Simulation summary

Crystal & Space group & Theory & Result \\
\hline
PdIn$_{6}$Sn$_{2}$ & Amm2 & r²SCAN & ρλ figure of merit along the worst transport axis 17.5 ×10⁻¹⁶ Ω m² \\
Zr$_{5}$Mn$_{4}$Pt & P4/mmm & r²SCAN & ρλ figure of merit along the worst transport axis 61.4 ×10⁻¹⁶ Ω m² \\
Y$_{3}$Ni$_{4}$Ge$_{4}$ & Immm & r²SCAN & ρλ figure of merit along the worst transport axis 24.0 ×10⁻¹⁶ Ω m² \\
Zr$_{3}$PdPt$_{2}$InAl$_{2}$ & Amm2 & r²SCAN & ρλ figure of merit along the worst transport axis 295 ×10⁻¹⁶ Ω m² \\
La$_{2}$MgIr$_{4}$P$_{3}$ & P$\bar{4}$m2 & r²SCAN & ρλ figure of merit along the worst transport axis 27.6 ×10⁻¹⁶ Ω m² \\
Y$_{3}$Mg$_{3}$Zn$_{2}$Al & P$\bar{6}$2m & r²SCAN & ρλ figure of merit along the worst transport axis 26.7 ×10⁻¹⁶ Ω m² \\
Au$_{8}$InSb$_{4}$ & P$\bar{1}$ & r²SCAN & ρλ figure of merit along the worst transport axis 24.0 ×10⁻¹⁶ Ω m² \\
Mn$_{3}$Zn$_{5}$ & Cmmm & r²SCAN & ρλ figure of merit along the worst transport axis 22.7 ×10⁻¹⁶ Ω m²; spin polarisation of the current 21 % \\
CaThGa$_{3}$ & Cmcm & r²SCAN & ρλ figure of merit along the worst transport axis 81.9 ×10⁻¹⁶ Ω m² \\
RbNi4As3 & P4/mmm & r²SCAN & ρλ figure of merit along the worst transport axis 454 ×10⁻¹⁶ Ω m² \\
La3Pt2Cu4 & C2/m & r²SCAN & ρλ figure of merit along the worst transport axis 19.2 ×10⁻¹⁶ Ω m² \\
ScZrAu$_{2}$Zn$_{2}$ & P$\bar{3}$m1 & r²SCAN & ρλ figure of merit along the worst transport axis 16.2 ×10⁻¹⁶ Ω m²; spin polarisation of the current 8 % \\
Ag$_{3}$PtF$_{8}$ & C222 & r²SCAN & ρλ figure of merit along the worst transport axis 505 ×10⁻¹⁶ Ω m²; spin polarisation of the current -86 % \\
Sr$_{2}$NiRh & R3m & r2SCAN+rVV10 & ρλ figure of merit along the worst transport axis 61.4 ×10⁻¹⁶ Ω m² \\
Fe$_{4}$Rh & C2/m & r²SCAN & ρλ figure of merit along the worst transport axis 11.3 ×10⁻¹⁶ Ω m²; spin polarisation of the current 55 % \\
NiPd$_{6}$Au$_{2}$ & Fmmm & r²SCAN & ρλ figure of merit along the worst transport axis 11.4 ×10⁻¹⁶ Ω m²; spin polarisation of the current 28 % \\
Y$_{2}$Cr$_{4}$Zn$_{3}$C$_{3}$ & C2/c & r²SCAN & ρλ figure of merit along the worst transport axis 88.5 ×10⁻¹⁶ Ω m² \\
SrZnSi & C2/m & r²SCAN & ρλ figure of merit along the worst transport axis 83.0 ×10⁻¹⁶ Ω m² \\
Sc6As2PTe3 & C2/m & r²SCAN & ρλ figure of merit along the worst transport axis 55.3 ×10⁻¹⁶ Ω m² \\
Y2RhCuAl4 & Amm2 & r²SCAN & ρλ figure of merit along the worst transport axis 39.1 ×10⁻¹⁶ Ω m² \\
eta-trimanganese dinitride & I4/mmm & r²SCAN & ρλ figure of merit along the worst transport axis 52.6 ×10⁻¹⁶ Ω m² \\
LaNi$_{5}$Ge$_{3}$ & Cmcm & r²SCAN & ρλ figure of merit along the worst transport axis 25.2 ×10⁻¹⁶ Ω m² \\
Co2PdSe4 & C2/m & r²SCAN & ρλ figure of merit along the worst transport axis 35.3 ×10⁻¹⁶ Ω m² \\
LuTaB$_{4}$ & Immm & r²SCAN & ρλ figure of merit along the worst transport axis 22.2 ×10⁻¹⁶ Ω m² \\
La6FeSn2 & P-62m & r²SCAN & ρλ figure of merit along the worst transport axis 77.3 ×10⁻¹⁶ Ω m² \\
PdPt$_{2}$Ga$_{2}$ & C2/m & r²SCAN & ρλ figure of merit along the worst transport axis 19.2 ×10⁻¹⁶ Ω m² \\
La$_{4}$Cu$_{2}$Au$_{5}$ & P2/m & r²SCAN & ρλ figure of merit along the worst transport axis 21.2 ×10⁻¹⁶ Ω m² \\
WPt6Ag & P4/mmm & r²SCAN & ρλ figure of merit along the worst transport axis 20.8 ×10⁻¹⁶ Ω m² \\
LaVFe$_{11}$ & Imm2 & r²SCAN & ρλ figure of merit along the worst transport axis 24.9 ×10⁻¹⁶ Ω m²; spin polarisation of the current 57 % \\
Zr$_{6}$AgTe$_{2}$ & P$\bar{6}$2m & r²SCAN & ρλ figure of merit along the worst transport axis 89.5 ×10⁻¹⁶ Ω m² \\
Ca6RhPt & Amm2 & r2SCAN+rVV10 & ρλ figure of merit along the worst transport axis 33.7 ×10⁻¹⁶ Ω m² \\
Sr2Cu6Al3 & R-3c & r²SCAN & ρλ figure of merit along the worst transport axis 31.2 ×10⁻¹⁶ Ω m² \\